Computed values

Q: What does GGA-PBEsol give for ordered K$_{0.5}$Li$_{0.5}$NbSe$_{3}$ (#146)?
A: The compression modulus is 19 GPa.

Task: estimate the GGA-PBEsol result for GaNiO$_{3}$ (#194).
Answer: magnetic moment 0.20 μ_B/atom

Q: What does vdW-DF give for In$_{2}$O$_{7}$Ti$_{2}$ (#12) (+2% (001) biaxial strain, out-of-plane dimension fixed)?
A: The computed min. direct gap is 2.530 eV.

Q: What does DFT-LDA give for Pt$_{4}$S$_{7}$Se$_{3}$Ta (#156)?
A: The density of states N(E) averaged over approximately E$_{F}$ ± 0.4 eV is 0.230 states/eV per atom.

Q: What does PET-OMat-S (machine-learned potential) give for C$_{2}$Cu$_{3}$Fe$_{3}$ (#155)?
A: The compression modulus is 168 GPa.

Q: What does HSE give for Co$_{6}$Ge$_{6}$Ti (#191) (under uniaxial strain of -1.5% in the [0001] direction)?
A: The density of states N(E) averaged over approximately E$_{F}$ ± 0.4 eV is 0.241 states/eV per atom.

Q: What does r²SCAN give for HfPbSe$_{3}$ (#221) (remark: doubtful)?
A: The m$_{h}$* (harmonic average over directions) is 0.621 mₑ.

Task: estimate the MACE-MPA-0 (machine-learned potential) result for ordered SnSe$_{0.6}$Te$_{0.4}$ (#12) (at a pressure of 1.5 GPa).
Answer: average volume per atom 28.6 Å³ per atom

Q: What does GGA-PBEsol give for Mg$_{2}$NbO$_{6}$Sc (#225) (remark: doubtful)?
A: The m$_{h}$* (harmonic average over directions) is 1.552 mₑ.

Q: What does r2SCAN+D3(BJ) give for ordered TiS$_{1.25}$Te$_{0.75}$ (#156)?
A: The formation energy is -1.26 eV/atom.

Task: estimate the revTPSS result for FeRhPdGa (F-43m).
Answer: magnetic moment 0.86 μ_B/atom

Q: What does GGA-PBEsol give for ordered SiAs$_{0.5}$P$_{0.5}$ (#38)?
A: The average volume per atom is 16.9 Å³ per atom.